Simulation summary

| Compound | Case | Method | Remark | Result |
|---|---|---|---|---|
| bcc Mo(211) roughened by a two-layer-high mound of about one monolayer of its own atoms | slab cell with in-plane area A = 146 Å^2 | r2SCAN + Boltzmann transport | this method missed its lab check | complement of the specularity parameter, 1 - p (0 for specular scattering) 0.784; surface-scattering contribution to the resistivity–thickness product per surface, thick-film limit, averaged over current directions 9.00 μΩ cm nm; (ρ − ρ_bulk)·d per surface of a thick film, current parallel to [1-1-1] 7.84 μΩ cm nm; (ρ − ρ_bulk)·d per surface of a thick film, current parallel to [01-1] 10.15 μΩ cm nm |
| one hydrogen atom per cell adsorbed on Os2Al3-type Ru2Al3(110) | slab cell with in-plane area A = 155 Å^2 | PBEsol + Boltzmann transport | the same calculation in r2SCAN missed its lab check on pure metals | complement of the specularity parameter, 1 - p (0 for specular scattering) 0.531; surface-scattering contribution to the resistivity–thickness product per surface, thick-film limit, averaged over current directions 26.29 μΩ cm nm; (ρ − ρ_bulk)·d per surface of a thick film, current parallel to [1-10] 20.10 μΩ cm nm; (ρ − ρ_bulk)·d per surface of a thick film, current parallel to [001] 32.51 μΩ cm nm; diffuse scattering cross section per defect 21.5 Å²; surface-defect resistivity increase times thickness, referred to the clean surface, per 1 nm⁻² of defects 10.66 μΩ cm nm |
| D022 Al3Hf(112) with one adsorbed C atom per cell | slab cell with in-plane area A = 116 Å^2 | r2SCAN + Boltzmann transport | this method missed its lab check on pure metals | complement of the specularity parameter, 1 - p (0 for specular scattering) 0.896; surface-scattering contribution to the resistivity–thickness product per surface, thick-film limit, averaged over current directions 23.76 μΩ cm nm; (ρ − ρ_bulk)·d per surface of a thick film, current parallel to [11-1] 30.07 μΩ cm nm; (ρ − ρ_bulk)·d per surface of a thick film, current parallel to [1-10] 17.49 μΩ cm nm; diffuse scattering cross section per defect 22.3 Å²; surface-defect resistivity increase times thickness, referred to the clean surface, per 1 nm⁻² of defects 5.90 μΩ cm nm |
| Pmmn Cu3Al(100) with 16.3 O atoms per nm², deposited at random and annealed | mean of 2 samples, 92 Å² surface cell, with the a axis shorter than b | LAK + Boltzmann transport | the same calculation in r2SCAN missed its lab check on pure metals | complement of the specularity parameter, 1 - p (0 for specular scattering) 0.771; surface-scattering contribution to the resistivity–thickness product per surface, thick-film limit, averaged over current directions 13.61 μΩ cm nm; (ρ − ρ_bulk)·d per surface of a thick film, current parallel to [001] 13.01 μΩ cm nm; (ρ − ρ_bulk)·d per surface of a thick film, current parallel to [010] 14.22 μΩ cm nm |
| fcc Cu(110) with 12.9 O atoms per nm², deposited at random and annealed | mean of 2 samples, 108 Å² surface cell | PBEsol + Boltzmann transport | the same calculation in r2SCAN missed its lab check; some of the deposited atoms didn't stay; a lower electronic state was found but not used | complement of the specularity parameter, 1 - p (0 for specular scattering) 0.582; surface-scattering contribution to the resistivity–thickness product per surface, thick-film limit, averaged over current directions 7.63 μΩ cm nm; (ρ − ρ_bulk)·d per surface of a thick film, current parallel to [1-10] 7.35 μΩ cm nm; (ρ − ρ_bulk)·d per surface of a thick film, current parallel to [001] 7.91 μΩ cm nm |
| Ti-adsorbed fcc Ir(111), 1 Ti atom per simulation cell | slab cell with in-plane area A = 102 Å^2 | r2SCAN + Boltzmann transport | this method missed its lab check | complement of the specularity parameter, 1 - p (0 for specular scattering) 0.697; excess resistivity × film thickness per surface, thick-film limit 4.09 μΩ cm nm; diffuse scattering cross section per defect 19.6 Å²; surface-defect resistivity increase times thickness, referred to the clean surface, per 1 nm⁻² of defects 1.15 μΩ cm nm |
| D513 Ni2Al3(11-20) with a flat, clean surface | slab cell with in-plane area A = 135 Å^2 | LAK + Boltzmann transport | the same calculation in r2SCAN missed its lab check on pure metals | complement of the specularity parameter, 1 - p (0 for specular scattering) 0.069; surface-scattering contribution to the resistivity–thickness product per surface, thick-film limit, averaged over current directions 2.18 μΩ cm nm; (ρ − ρ_bulk)·d per surface of a thick film, current parallel to [0001] 2.16 μΩ cm nm; (ρ − ρ_bulk)·d per surface of a thick film, current parallel to [1-100] 2.20 μΩ cm nm; 1 - p, unrelaxed (0 for a specular surface) 0.075; surface-scattering contribution to the resistivity–thickness product per surface, thick-film limit, for fully diffuse scattering (p = 0) 31.60 μΩ cm nm |
| O/bcc-W(100) (16.2 atoms nm⁻², randomly deposited, then annealed) | 2-sample average, 161 Å² lateral cell | PBEsol + SOC + Boltzmann transport | the same calculation in r2SCAN missed its lab check; the bare face reconstructs in this cell | complement of the specularity parameter, 1 - p (0 for specular scattering) 0.674; excess resistivity × film thickness per surface, thick-film limit 13.62 μΩ cm nm |